BaCrS2O8 (space group R-3) / DFT-PBEsol / DOS within ~0.4 eV of EF 0.232 states/eV per atom / DOS spin polarization near EF 100 % / largest local magnetic moment (spin contribution) 3.631 μ_B
ordered Nb2WSi1.5Ge0.5 (space group Immm) / DFT (r2SCAN) / DOS within ~0.4 eV of EF 0.552 states/eV per atom / energy per atom referenced to the Amm2 atomic arrangement -0.763 meV/atom
NbMoTi4Si2C8 (space group Pm) / hybrid DFT (HSE06) / DOS within ~0.4 eV of EF 0.199 states/eV per atom
Cd4Sn3S7 (space group Imm2) / SCAN / DOS within ~0.4 eV of EF 0.083 states/eV per atom